Computed values

With r²SCAN, we obtain for 4H-SiC (P63mc) doped with zinc to 1.3×10²¹ cm⁻³ (2.78% of the carbon sites) (charge-neutral periodic doping, hexagonal site bonded to 4 silicon atoms, cell fixed to the undoped r2SCAN lattice, dopant site symmetry 3m, no spin-orbit interaction) (remark: not checked against measurements; another form is close in energy, and other methods may prefer it) a ΔE_VBM (doped minus undoped, host cores aligned) of -0.151 eV, a Bloch spectral weight of the VB edge of 81 %, a Zn-projected weight of the valence-band edge of 0.7 %, a shift of the conduction band minimum on doping, referenced to the host atomic cores of 0.070 eV, a retained spectral weight at the conduction band minimum (CBM) of 91 % and a Zn character at the bottom of the conduction band of 4.9 %.

With r²SCAN, we obtain for wurtzite CdSe (P6₃mc) in which Br replaces 6.25% of the Se atoms, a dopant density of 1.1×10²¹ cm⁻³ (periodic doping, neutral charge state, lattice vectors held at pristine r2SCAN+rVV10 values, SOC off) (remark: not checked against measurements) a ΔE_VBM (doped minus undoped, host cores aligned) of -0.052 eV, a Bloch spectral weight of the VB edge of 87 %, a Br-projected weight of the valence-band edge of 0.4 %, a shift of the conduction band minimum on doping, referenced to the host atomic cores of -0.116 eV, a retained spectral weight at the conduction band minimum (CBM) of 99 % and a Br character at the bottom of the conduction band of 1.8 %.

Calculations on heavily doped Si (Fd-3m) with O substituting for 1.56% of the host atoms (7.7×10²⁰ cm⁻³) (ordered uncharged dopants of point symmetry mm2, r2SCAN-optimized lattice of the undoped material, spin-orbit effects ignored) with LAK on r2SCAN geometries (remark: not checked against measurements) yield a ΔE_VBM (doped minus undoped, host cores aligned) of -0.075 eV, a Bloch spectral weight of the VB edge of 83 %, an O-projected weight of the valence-band edge of 1.3 %, a shift of the conduction band minimum on doping, referenced to the host atomic cores of 0.007 eV, a retained spectral weight at the conduction band minimum (CBM) of 78 % and an O character at the bottom of the conduction band of 1.3 %.

Calculations on 2H-MoTe₂ (space group P63/mmc) with Br replacing 1% of the Te atoms (2.6×10²⁰ cm⁻³) (bulk van der Waals crystal, ordered neutral dopants, lattice fixed at undoped-host r2SCAN+rVV10 values, m (Cs) site, without spin-orbit coupling) with TASK on r2SCAN+rVV10 geometries (remark: not checked against measurements; another form is close in energy, and other methods may prefer it) yield a ΔE_VBM (doped minus undoped, host cores aligned) of -0.009 eV, a Bloch spectral weight of the VB edge of 99 %, a Br-projected weight of the valence-band edge of 0.1 %, an energy of the minority-spin valence band edge relative to the majority-spin edge of 0.013 eV, a shift of the conduction band minimum on doping, referenced to the host atomic cores of -0.006 eV and a retained spectral weight at the conduction band minimum (CBM) of 91 %.

With HSE06 on r2SCAN geometries, we obtain for GaSb (F-43m) with Zn on 6.25% of the Ga sites (1.1×10²¹ cm⁻³) (periodic array of neutral dopants, at the undoped r2SCAN+rVV10 lattice, no spin-orbit coupling) (remark: not checked against measurements) a ΔE_VBM (doped minus undoped, host cores aligned) of 0.120 eV, a Bloch spectral weight of the VB edge of 99 %, a Zn-projected weight of the valence-band edge of 1.7 %, a shift of the conduction band minimum on doping, referenced to the host atomic cores of 0.115 eV, a retained spectral weight at the conduction band minimum (CBM) of 95 % and a Zn character at the bottom of the conduction band of 1.4 %.

Calculations on BAs (F-43m) with Ge on 1.56% of the B sites (5.7×10²⁰ cm⁻³) (periodic array of neutral dopants, at the undoped r2SCAN lattice, no spin-orbit coupling) with HSE06 on r2SCAN geometries (remark: not checked against measurements) yield a ΔE_VBM (doped minus undoped, host cores aligned) of -0.019 eV, a Bloch spectral weight of the VB edge of 99 %, a Ge-projected weight of the valence-band edge of 0.9 %, a shift of the conduction band minimum on doping, referenced to the host atomic cores of -0.082 eV, a retained spectral weight at the conduction band minimum (CBM) of 98 % and a Ge character at the bottom of the conduction band of 3.2 %.

Calculations on F-43m ZnTe with [Cl_Te] = 1.1×10²¹ cm⁻³ (6.25% of Te sites) (periodic doping, neutral charge state, lattice vectors held at pristine r2SCAN+rVV10 values, SOC off) with LAK on r2SCAN geometries (remark: not checked against measurements) yield a ΔE_VBM (doped minus undoped, host cores aligned) of -0.140 eV, a Bloch spectral weight of the VB edge of 91 %, a Cl-projected weight of the valence-band edge of 0.9 %, a shift of the conduction band minimum on doping, referenced to the host atomic cores of -0.440 eV, a retained spectral weight at the conduction band minimum (CBM) of 79 % and a Cl character at the bottom of the conduction band of 4.3 %.

With r²SCAN, we obtain for Te-substituted diamond (Fd-3m, Te/(Te+C) = 3.12%, Te content 5.5×10²¹ cm⁻³) (ordered neutral dopants, r2SCAN lattice parameters of the pristine host, site symmetry 3m, spin-orbit coupling neglected) (remark: not checked against measurements; another form is close in energy, and other methods may prefer it; its carriers are neither clearly free nor bound) a ΔE_VBM (doped minus undoped, host cores aligned) of 0.117 eV, a Bloch spectral weight of the VB edge of 83 % and a Te-projected weight of the valence-band edge of 11 %.

With LAK on r2SCAN geometries, we obtain for α-Ga₂O₃ (R-3c) doped with Ta on 1.56% of the Ga sites (6.5×10²⁰ cm⁻³) (dopants neutral and periodically arranged, cell fixed at undoped r2SCAN, Wyckoff site symmetry 1, no SOC) (remark: not checked against measurements; another form is close in energy, and other methods may prefer it) a ΔE_VBM (doped minus undoped, host cores aligned) of -0.029 eV, a Bloch spectral weight of the VB edge of 97 %, a Ta-projected weight of the valence-band edge of 0.0 %, an energy of the minority-spin valence band edge relative to the majority-spin edge of 0.002 eV, a shift of the conduction band minimum on doping, referenced to the host atomic cores of 0.015 eV and a retained spectral weight at the conduction band minimum (CBM) of 96 %.

With HSE06 on r2SCAN geometries, we obtain for BAs (F-43m) with C on 3.12% of the B sites (1.1×10²¹ cm⁻³) (periodic array of neutral dopants, at the undoped r2SCAN lattice, no spin-orbit coupling) (remark: not checked against measurements) a ΔE_VBM (doped minus undoped, host cores aligned) of -0.063 eV, a Bloch spectral weight of the VB edge of 99 %, a C-projected weight of the valence-band edge of 1.5 %, a shift of the conduction band minimum on doping, referenced to the host atomic cores of -0.132 eV, a retained spectral weight at the conduction band minimum (CBM) of 92 % and a C character at the bottom of the conduction band of 6.0 %.

Calculations on AlN in the P63mc structure containing 6.7×10²⁰ sulfur impurities per cubic centimeter on 1.39% of the nitrogen lattice positions (neutral-dopant supercell, cell held at the pristine r2SCAN lattice, mirror-only site symmetry, spin-orbit coupling omitted) with TASK on r2SCAN geometries (remark: not checked against measurements) yield a ΔE_VBM (doped minus undoped, host cores aligned) of -0.016 eV, a Bloch spectral weight of the VB edge of 98 %, a S-projected weight of the valence-band edge of 1.4 %, an energy of the minority-spin valence band edge relative to the majority-spin edge of 0.009 eV, a shift of the conduction band minimum on doping, referenced to the host atomic cores of 0.019 eV and a retained spectral weight at the conduction band minimum (CBM) of 88 %.

Calculations on hexagonal InN (P63mc) with Ge substituting for 6.25% of the In atoms (2.0×10²¹ cm⁻³) (neutral dopants in a periodic supercell, undoped r2SCAN lattice parameters, without SOC) with TASK on r2SCAN geometries (remark: not checked against measurements) yield a ΔE_VBM (doped minus undoped, host cores aligned) of -0.044 eV, a Bloch spectral weight of the VB edge of 84 %, a Ge-projected weight of the valence-band edge of 0.2 %, a shift of the conduction band minimum on doping, referenced to the host atomic cores of -0.268 eV, a retained spectral weight at the conduction band minimum (CBM) of 94 % and a Ge character at the bottom of the conduction band of 5.1 %.

With LAK on r2SCAN geometries, we obtain for In-site-doped In₂O₃ (Ia-3) with [Lu]/([Lu] + [In]) = 1.56% (4.8×10²⁰ cm⁻³) (ordered array of neutral impurities, 6 nearest-neighbor O, pure host's r2SCAN lattice, local symmetry 2, spin-orbit coupling neglected) (remark: not checked against measurements; another form is close in energy, and other methods may prefer it) a ΔE_VBM (doped minus undoped, host cores aligned) of -0.005 eV, a Bloch spectral weight of the VB edge of 98 %, a Lu-projected weight of the valence-band edge of 0.1 %, a shift of the conduction band minimum on doping, referenced to the host atomic cores of 0.040 eV, a retained spectral weight at the conduction band minimum (CBM) of 99 % and a Lu character at the bottom of the conduction band of 0.5 %.

Calculations on InSb (space group F-43m) doped with 4.5×10²⁰ cm⁻³ Zn occupying 3.12% of the In sublattice (periodic doping, neutral charge state, lattice vectors held at pristine r2SCAN+rVV10 values, SOC off) with r²SCAN (remark: not checked against measurements) yield a ΔE_VBM (doped minus undoped, host cores aligned) of 0.044 eV, a Bloch spectral weight of the VB edge of 99 %, a Zn-projected weight of the valence-band edge of 0.8 %, a shift of the conduction band minimum on doping, referenced to the host atomic cores of 0.046 eV, a retained spectral weight at the conduction band minimum (CBM) of 100 % and a Zn character at the bottom of the conduction band of 1.1 %.

With LAK on r2SCAN+rVV10 geometries, we obtain for 2H-WS₂ (space group P63/mmc) with Te replacing 2.08% of the S atoms (7.7×10²⁰ cm⁻³) (bulk layered structure, periodically repeated neutral impurities, r2SCAN+rVV10 lattice of the pure host, spin-orbit coupling not included) (remark: not checked against measurements) a ΔE_VBM (doped minus undoped, host cores aligned) of 0.011 eV, a Bloch spectral weight of the VB edge of 99 %, a Te-projected weight of the valence-band edge of 0.7 %, a shift of the conduction band minimum on doping, referenced to the host atomic cores of -0.023 eV, a retained spectral weight at the conduction band minimum (CBM) of 98 % and a Te character at the bottom of the conduction band of 1.9 %.

With r²SCAN, we obtain for wurtzite-phase CdS (P6_3mc) with an Br concentration of 5.5×10²⁰ cm⁻³ (2.78% of the S sites) (periodic doping, neutral charge state, lattice vectors held at pristine r2SCAN+rVV10 values, SOC off) (remark: not checked against measurements) a ΔE_VBM (doped minus undoped, host cores aligned) of -0.026 eV, a Bloch spectral weight of the VB edge of 95 %, a Br-projected weight of the valence-band edge of 0.4 %, a shift of the conduction band minimum on doping, referenced to the host atomic cores of -0.047 eV, a retained spectral weight at the conduction band minimum (CBM) of 100 % and a Br character at the bottom of the conduction band of 0.8 %.

Calculations on hexagonal GaN (P63mc) with Sn substituting for 6.25% of the N atoms (2.7×10²¹ cm⁻³) (neutral dopants in a periodic supercell, undoped r2SCAN lattice parameters, without SOC) with r²SCAN (remark: not checked against measurements) yield a ΔE_VBM (doped minus undoped, host cores aligned) of -0.140 eV, a Bloch spectral weight of the VB edge of 64 %, a Sn-projected weight of the valence-band edge of 0.5 %, an energy of the minority-spin valence band edge relative to the majority-spin edge of 0.006 eV, a shift of the conduction band minimum on doping, referenced to the host atomic cores of -0.067 eV and a retained spectral weight at the conduction band minimum (CBM) of 75 %.

Calculations on 2H-WSe2 (P63/mmc) with Te on 1% of the Se sites (3.2×10²⁰ cm⁻³) (bulk layered crystal, periodic array of neutral dopants, at the undoped r2SCAN+rVV10 lattice, no spin-orbit coupling) with TASK on r2SCAN+rVV10 geometries (remark: not checked against measurements) yield a ΔE_VBM (doped minus undoped, host cores aligned) of 0.001 eV, a Bloch spectral weight of the VB edge of 100 %, a Te-projected weight of the valence-band edge of 0.3 %, a shift of the conduction band minimum on doping, referenced to the host atomic cores of -0.009 eV, a retained spectral weight at the conduction band minimum (CBM) of 99 % and a Te character at the bottom of the conduction band of 0.5 %.

Calculations on heavily lead-doped 3C-SiC (F-43m) with 1.56% silicon-site substitution (7.6×10²⁰ cm⁻³) (neutral dopants in a periodic supercell, undoped r2SCAN lattice parameters, without SOC) with r²SCAN (remark: not checked against measurements) yield a ΔE_VBM (doped minus undoped, host cores aligned) of 0.042 eV, a Bloch spectral weight of the VB edge of 86 %, a Pb-projected weight of the valence-band edge of 3.6 %, a shift of the conduction band minimum on doping, referenced to the host atomic cores of 0.032 eV, a retained spectral weight at the conduction band minimum (CBM) of 98 % and a Pb character at the bottom of the conduction band of 1.5 %.

With HSE06 on r2SCAN geometries, we obtain for InGaZnO4 (R3m) with P on 11.1% of the Ga sites (1.4×10²¹ cm⁻³) (crystal with Ga and Zn in separate layers, periodic array of neutral dopants, at the undoped r2SCAN lattice, site symmetry m, no spin-orbit coupling) (remark: not checked against measurements; another form is close in energy, and other methods may prefer it) a ΔE_VBM (doped minus undoped, host cores aligned) of -0.116 eV, a Bloch spectral weight of the VB edge of 91 %, a P-projected weight of the valence-band edge of 0.1 %, a shift of the conduction band minimum on doping, referenced to the host atomic cores of -0.420 eV, a retained spectral weight at the conduction band minimum (CBM) of 96 % and a P character at the bottom of the conduction band of 2.0 %.

With TASK on r2SCAN geometries, we obtain for cubic SiC (3C, F-43m) with 6.25% of the carbon atoms replaced by magnesium (3.0×10²¹ cm⁻³) (ordered neutral dopants, r2SCAN lattice parameters of the pristine host, site symmetry 3m, spin-orbit coupling neglected) (remark: not checked against measurements; another form is close in energy, and other methods may prefer it) a ΔE_VBM (doped minus undoped, host cores aligned) of -0.342 eV, a Bloch spectral weight of the VB edge of 63 % and a Mg-projected weight of the valence-band edge of 0.5 %.

With LAK on r2SCAN geometries, we obtain for ZnTe (space group F-43m) doped with 5.6×10²⁰ cm⁻³ Br occupying 3.12% of the Te sublattice (periodic doping, neutral charge state, lattice vectors held at pristine r2SCAN+rVV10 values, SOC off) (remark: not checked against measurements) a ΔE_VBM (doped minus undoped, host cores aligned) of -0.067 eV, a Bloch spectral weight of the VB edge of 97 %, a Br-projected weight of the valence-band edge of 0.6 %, a shift of the conduction band minimum on doping, referenced to the host atomic cores of -0.245 eV, a retained spectral weight at the conduction band minimum (CBM) of 64 % and a Br character at the bottom of the conduction band of 3.7 %.

Calculations on BAs (F-43m) with C on 6.25% of the B sites (2.3×10²¹ cm⁻³) (periodic array of neutral dopants, at the undoped r2SCAN lattice, no spin-orbit coupling) with TASK on r2SCAN geometries (remark: not checked against measurements) yield a ΔE_VBM (doped minus undoped, host cores aligned) of -0.140 eV, a Bloch spectral weight of the VB edge of 98 %, a C-projected weight of the valence-band edge of 3.0 %, a shift of the conduction band minimum on doping, referenced to the host atomic cores of -0.265 eV, a retained spectral weight at the conduction band minimum (CBM) of 84 % and a C character at the bottom of the conduction band of 10 %.

With TASK on r2SCAN geometries, we obtain for GaN (P63mc) with Cl on 1.39% of the N sites (6.1×10²⁰ cm⁻³) (periodic array of neutral dopants, at the undoped r2SCAN lattice, no spin-orbit coupling) (remark: not checked against measurements) a ΔE_VBM (doped minus undoped, host cores aligned) of -0.050 eV, a Bloch spectral weight of the VB edge of 97 %, a Cl-projected weight of the valence-band edge of 0.1 %, a shift of the conduction band minimum on doping, referenced to the host atomic cores of -0.101 eV, a retained spectral weight at the conduction band minimum (CBM) of 98 % and a Cl character at the bottom of the conduction band of 0.4 %.

Calculations on SiGe (space group F-43m) doped with 7.3×10²⁰ cm⁻³ O occupying 3.12% of the Ge sublattice (ordered alloy, periodic array of neutral dopants, at the undoped r2SCAN lattice, site symmetry mm2, no spin-orbit coupling) with TASK on r2SCAN geometries (remark: not checked against measurements) yield a ΔE_VBM (doped minus undoped, host cores aligned) of -0.118 eV, a Bloch spectral weight of the VB edge of 78 %, an O-projected weight of the valence-band edge of 0.9 %, a shift of the conduction band minimum on doping, referenced to the host atomic cores of -0.030 eV, a retained spectral weight at the conduction band minimum (CBM) of 77 % and an O character at the bottom of the conduction band of 2.5 %.

Calculations on 4H-SiC (P63mc) doped with titanium to 3.0×10²¹ cm⁻³ (6.25% of the carbon sites) (periodic neutral impurity centers of C_1h symmetry, pseudo-cubic site with a first shell of 4 Si, pristine r2SCAN lattice vectors, non-SOC calculation) with TASK on r2SCAN geometries (remark: not checked against measurements; the structure may be peculiar to so small a cell) yield a ΔE_VBM (doped minus undoped, host cores aligned) of -0.281 eV, a Bloch spectral weight of the VB edge of 73 % and a Ti-projected weight of the valence-band edge of 2.6 %.

With LAK on r2SCAN geometries, we obtain for ZnO in the P63mc structure containing 5.9×10²⁰ calcium impurities per cubic centimeter on 1.39% of the zinc lattice positions (neutral dopants in a periodic supercell, undoped r2SCAN lattice parameters, without SOC) (remark: not checked against measurements) a ΔE_VBM (doped minus undoped, host cores aligned) of -0.003 eV, a Bloch spectral weight of the VB edge of 98 %, a Ca-projected weight of the valence-band edge of 0.1 %, a shift of the conduction band minimum on doping, referenced to the host atomic cores of 0.041 eV, a retained spectral weight at the conduction band minimum (CBM) of 98 % and a Ca character at the bottom of the conduction band of 0.3 %.